First-principles data

Task: estimate the r2SCAN+rVV10 result for the band of the wag of NH2 bonded to Si (mixed with the motion of the slab's own bonds; 6 modes per cell) on β-Si₃N₄(101̄0) surface terminated with 4.5 NH₂ and 4.5 NH per nm² (1.3 nm² supercell) (remark: not checked against measurements; less sure, as it couples to atoms that were held).
Answer: infrared intensity (per cell, field normal to the surface) 180 km/mol

Task: estimate the rev-vdW-DF2 result for the band of the rock of CH3 bonded to N (the 2nd highest in wavenumber of 4 such; one mode per cell) at the reacting site after the step SiMe3(NMe2) → SiMe3* + NMe2* on fully dehydroxylated α-quartz SiO₂(0001) (siloxane-terminated) (1.4 nm² supercell) (remark: not checked against measurements; the product may have lower forms).
Answer: infrared intensity (per cell, field normal to the surface) 0.7 km/mol

Q: What does PBEsol give for the band of the O-H stretch of weakly hydrogen-bonded OH bonded to Ga and In (one mode per cell) at the reacting site before the step O-H* + O-Si(SiCl3)Cl2* → (O)2Si(SiCl3)Cl* + HCl (earlier: Si2Cl6 binds at O-H and loses Cl as HCl; SiCl3 = trichlorosilyl) on amorphous InGaZnO₄ slab bearing 6.9 OH per square nanometer of surface (1.2 nm² supercell) (remark: not checked against measurements; one small patch, and a learned potential made the glass; rough, from few k-points)?
A: The infrared intensity (per cell, summed over both in-plane directions) is 470 km/mol.

Q: What does rev-vdW-DF2 give for the band of the bend of OH bonded to Hf and Ru (the higher in wavenumber of 2 such; one mode per cell) at the reacting site after the step O-H* + Ru(EtCp)(dmpd) → O-Ru(EtCp)* + Hdmpd (dmpd = 2,4-dimethylpentadienyl) on HfO₂(1̄11) (monoclinic, hydroxylated, terminal OH 2.3/nm², bridging OH 2.3/nm²) (1.3 nm² supercell) (remark: not checked against measurements; the product may have lower forms)?
A: The infrared intensity (per cell, field normal to the surface) is 20 km/mol.

Q: What does PBEsol give for the band of the symmetric Si-H stretch of SiH2 bonded to two Si (one mode per cell) at the reacting site after the step Si2H6(g) → Si2H5* + H* (at two neighbouring top atoms (bare Si and bare Si)) on otherwise H-terminated Si(111) (1.2 nm² supercell) (remark: not checked against measurements; the product may have lower forms; rough, from few k-points)?
A: The infrared intensity (per cell, summed over both in-plane directions) is 59 km/mol.

Q: What does PBEsol give for the band of the antisymmetric deformation of CH3 bonded to C (2 modes per cell) at the reacting site before the step Et* + H* → C2H6 (earlier: C2H6 dissociates at a bond to H) on bare Ir(111) (1.0 nm² cell) (remark: not checked against measurements)?
A: The infrared intensity (per cell, field normal to the surface) is 1.6 km/mol.

Task: estimate the r2SCAN+rVV10 result for the band of the C-C stretch of CH3 bonded to C (one mode per cell) at the reacting site before the step Et* → CH2=CH2* + H* (earlier: Et is adsorbed alone) on clean Ru(0001) surface (1.0 nm² supercell) (remark: not checked against measurements).
Answer: infrared intensity (per cell, field normal to the surface) 1.4 km/mol

Task: estimate the rev-vdW-DF2 result for the band of the umbrella of CH3 bonded to N (mixed with the antisymmetric deformation of CH3 bonded to N; antisymmetric deformation of CH3 bonded to Si; the higher in wavenumber of 2 such; one mode per cell) at the reacting site after the step SiMe3(NMe2) → SiMe3* + NMe2* on bare GaN(101̄0) surface with no adsorbates (1.0 nm² supercell) (remark: not checked against measurements; the product may have lower forms).
Answer: infrared intensity (per cell, field normal to the surface) 0.0 km/mol